formula & space group & functional & remark & highest phonon wavenumber at q = 0 (without LO–TO splitting) [1/cm] \\
\hline
NaAlPo2 & I4/mcm & DFT-PBEsol & without LO-TO splitting & 298 \\
Co$_{2}$Pt$_{3}$Ni$_{4}$ intermetallic & C2/m & EAM (force field) & without LO-TO splitting & 263 \\
rubidium sodium iridium bromide Rb$_{2}$NaIrBr$_{6}$ & P$\bar{3}$m1 & PET-OMAD-S+D3(BJ) (machine-learned potential) & without LO-TO splitting & 253 \\
InGa5Se5S & Cm & PET-MAD-S 1.6+D3(BJ) (machine-learned potential) & without LO-TO splitting & 331 \\
titanium sulfide Ti$_{5}$S$_{4}$ & I4/m & DFT-PBEsol & without LO-TO splitting & 387 \\
zirconium platinum silicide ZrPtSi & P6$_{3}$mc & DFT-PBEsol & without LO-TO splitting & 322 \\
iron gold antimonide FeAuSb$_{4}$ & P2$_{1}$/c & DFT-PBEsol & without LO-TO splitting & 283 \\
ordered Ga$_{0.4}$Al$_{0.6}$N & C2/m & PET-OMat-S (machine-learned potential) & without LO-TO splitting & 646 \\
Ti5Mo3 & P4/mmm & EAM (force field) & without LO-TO splitting & 271 \\
La$_{4}$N$_{2}$O$_{3}$ & C2/m & SevenNet-0+D3(BJ) (machine-learned potential) & without LO-TO splitting & 554 \\
hafnium nickel silicide HfNiSi$_{3}$ & Cmmm & PET-OMat-S (machine-learned potential) & without LO-TO splitting & 517 \\
NaSO2Br & P21/m & DFT-PBEsol & without LO-TO splitting & 1178 \\
copper tin bromide Cu$_{2}$SnBr$_{6}$ & R$\bar{3}$ & PET-OMAD-S+D3(BJ) (machine-learned potential) & without LO-TO splitting & 223 \\
V3Au2 & I4/mmm & DFT-PBEsol & without LO-TO splitting & 317 \\
WPt$_{8}$ intermetallic & I4/mmm & EAM (force field) & without LO-TO splitting & 149 \\
CrMnRuSb & F-43m & DFT-PBEsol & doubtful; without LO-TO splitting & 245 \\
Au$_{3}$AgCu$_{2}$ intermetallic & P4/mmm & PET-OMat-S (machine-learned potential) & without LO-TO splitting & 184 \\
BaPt$_{2}$Al$_{2}$ intermetallic & P4/nmm & MACE-MPA-0 (machine-learned potential) & without LO-TO splitting & 273 \\
Cd2Hg3STe4 & Cm & DFT-PBEsol & without LO-TO splitting & 256 \\
YScInAl intermetallic & F$\bar{4}$3m & MACE-MPA-0 (machine-learned potential) & without LO-TO splitting & 213 \\
Hf3NbAl2 & P-3m1 & PET-MAD-S 1.6 (machine-learned potential) & without LO-TO splitting & 308 \\
zirconium gallium carbide Zr$_{2}$GaC & R3m & PET-OMat-S (machine-learned potential) & without LO-TO splitting & 568 \\
ZrAuGa intermetallic & F$\bar{4}$3m & DFT-PBEsol & without LO-TO splitting & 197 \\
CaRuB & P4/nmm & DFT-PBEsol & without LO-TO splitting & 579 \\